Simulation summary

With PET-OMat-S (machine-learned potential), we obtain for Al<sub>2</sub>Ru<sub>3</sub>Ti (space group P-3m1, trigonal) a lowest optical phonon at the zone centre (negative if imaginary) of 148.3 cm⁻¹.

With PBEsol, we obtain for TiRh2Si (space group I4/mmm) a lowest optical phonon at the zone centre (negative if imaginary) of 97.62 cm⁻¹.

With PET-OMat-S (machine-learned potential), we obtain for Bi<sub>4</sub>Pt<sub>3</sub>Te<sub>2</sub> (space group P31m, trigonal) a lowest optical phonon at the zone centre (negative if imaginary) of 48.99 cm⁻¹.

With PET-OMat-S (machine-learned potential), we obtain for WScO<sub>4</sub> (space group Cmmm, orthorhombic) (remark: doubtful: it relaxed to a cell whose proportions differ from the given one's by over 8%) a lowest optical phonon at the zone centre (negative if imaginary) of 101.3 cm⁻¹.

Calculations on Al<sub>2</sub>GaAg<sub>3</sub> (space group Pmmn, orthorhombic) with PET-OMAD-S (machine-learned potential) yield a lowest optical phonon at the zone centre (negative if imaginary) of 51.84 cm⁻¹.

With PBEsol, we obtain for In<sub>2</sub>Ni<sub>6</sub>N (space group Fm-3m, cubic) a lowest optical phonon at the zone centre (negative if imaginary) of 96.01 cm⁻¹.

Calculations on HgCd<sub>2</sub>SSe<sub>2</sub> (space group P3m1, trigonal) with PBEsol yield a lowest optical phonon at the zone centre (negative if imaginary) of 24.27 cm⁻¹.

Calculations on Zn<sub>2</sub>AgPd (space group P4/mmm, tetragonal) with PET-MAD-S 1.6 (machine-learned potential) yield a lowest optical phonon at the zone centre (negative if imaginary) of 86.32 cm⁻¹.